Task: estimate the PET-OMAD-S (machine-learned potential) result for antifluorite disodium selenide (-0.5% (111) biaxial strain).
Answer: energy relative to the unstrained cell 0.188 meV/atom and mean in-plane stress, positive in tension -0.236 GPa

Q: What does DFT (PBE) give for diamond (carbon) (+0.8% uniaxial deformation along [001])?
A: The energy relative to the unstrained cell is 1.169 meV/atom and the uniaxial stress, positive in tension is 8.190 GPa.

Task: estimate the DFT (PBEsol) result for half-Heusler lithium zinc arsenide (-1% (001) biaxial strain).
Answer: energy relative to the unstrained cell 1.405 meV/atom and mean in-plane stress, positive in tension -1.269 GPa

Task: estimate the DFT-LDA result for Janus SnSSe (+3% (0001) biaxial strain).
Answer: energy relative to the unstrained cell 13.08 meV/atom and mean in-plane stress, positive in tension 2.799 GPa

Q: What does DFT (PBEsol) give for titanium diantimonide (#140) (+0.5% (001) biaxial strain)?
A: The energy relative to the unstrained cell is 0.678 meV/atom and the mean in-plane stress, positive in tension is 0.964 GPa.

Task: estimate the DFT (PBE) result for zinc-blende boron monoarsenide (+1.5% (001) biaxial strain).
Answer: energy relative to the unstrained cell 5.639 meV/atom and mean in-plane stress, positive in tension 4.193 GPa

Q: What does EDIP (force field) give for 3C-carborundum (+2.4% uniaxial deformation along [110])?
A: The energy relative to the unstrained cell is 6.757 meV/atom and the uniaxial stress, positive in tension is 8.513 GPa.

Task: estimate the GFN1-xTB (tight binding) result for anatase titanium(IV) oxide (#141) (-1% (001) biaxial strain).
Answer: energy relative to the unstrained cell 1.406 meV/atom and mean in-plane stress, positive in tension -2.191 GPa

Q: What does DFT (PBEsol) give for antifluorite dipotassium monosulfide (+3% [111] uniaxial strain, lateral dimensions fixed)?
A: The energy relative to the unstrained cell is 2.649 meV/atom and the uniaxial stress, positive in tension is 0.883 GPa.

Q: What does MACE-MPA-0 (machine-learned potential) give for hcp lutecium (+2% (0001) biaxial strain)?
A: The energy relative to the unstrained cell is 5.848 meV/atom and the mean in-plane stress, positive in tension is 1.530 GPa.

Q: What does PET-OMat-S+D3(BJ) (machine-learned potential) give for Al3P2Sb (I-4m2) (+1.6% biaxial strain in the (001) plane)?
A: The energy relative to the unstrained cell is 3.364 meV/atom and the mean in-plane stress, positive in tension is 1.403 GPa.

Task: estimate the MEAM (force field) result for wurtzite aluminium nitride (-1% (0001) biaxial strain).
Answer: energy relative to the unstrained cell 2.386 meV/atom and mean in-plane stress, positive in tension -3.730 GPa

Task: estimate the PET-MAD-S 1.6 (machine-learned potential) result for rock-salt zirconium(III) nitride ([110], [001] shear strain component = +2.25%).
Answer: energy relative to the unstrained cell 1.872 meV/atom and shear stress 2.208 GPa

Task: estimate the DFT (PBE) result for zinc-blende cadmium(II) telluride (#216) (+1% (001) biaxial strain).
Answer: energy relative to the unstrained cell 0.858 meV/atom and mean in-plane stress, positive in tension 0.372 GPa

Task: estimate the optB88-vdW result for ordered Sn₀.₂₅Si₀.₇₅ (#115) ((001) in-plane biaxial strain of +1.5%, no out-of-plane cell relaxation).
Answer: energy relative to the unstrained cell 5.238 meV/atom and mean in-plane stress, positive in tension 2.169 GPa

Task: estimate the spline MEAM (force field) result for bcc molybdenum ((001) in-plane biaxial strain of +1.6%, no out-of-plane cell relaxation).
Answer: energy relative to the unstrained cell 13.95 meV/atom and mean in-plane stress, positive in tension 8.550 GPa